DFT results

At the MACE-MPA-0 (machine-learned potential) level, Tl6TaNbSe8 (space group P-43m) shows an incompressibility of 22 GPa.